{"compound": "Ga2SiSe", "space_group": "#122", "system": "(110) slab, d_slab = 4.0 Å", "method": "optPBE-vdW", "electron affinity (EA) [eV]": 4.00}
{"compound": "AlGaPt2Zr2", "space_group": "#187", "method": "optB88-vdW", "average DOS within approximately ±0.4 eV of the Fermi level [states/eV per atom]": 0.669}
{"compound": "Cu4ZrMg3", "space_group": "#166", "method": "HSE06", "average DOS within approximately ±0.4 eV of the Fermi level [states/eV per atom]": 0.358}
{"compound": "ZnMgO2", "space_group": "#141", "system": "(001) slab, d_slab = 10.6 Å", "method": "PET-OMat-S (machine-learned potential)", "specific surface energy [J/m²]": 0.69}
{"compound": "Ga3N2P", "space_group": "#156", "method": "r²SCAN", "cell parameter a [Å]": 3.395, "lattice constant c [Å]": 8.454}
{"compound": "CaAg6Ga4", "space_group": "P-6m2", "system": "Pt substituting for Ag (10-fold site), 1 in 18", "method": "r²SCAN", "cell parameter a [Å]": 7.387, "lattice constant c [Å]": 4.277, "⟨d⟩ from the doped site to its 10 NNs [Å]": 2.867, "relative change in volume per atom [%]": -0.718}
{"compound": "Rh6HfSiP3", "space_group": "#174", "system": "C_{P} defect, 16.7% C substitution", "method": "HSE06", "average DOS within approximately ±0.4 eV of the Fermi level [states/eV per atom]": 0.310}
{"compound": "Ni2Pd3Ru", "space_group": "#10", "method": "r²SCAN", "V/N [Å³/atom]": 13.3}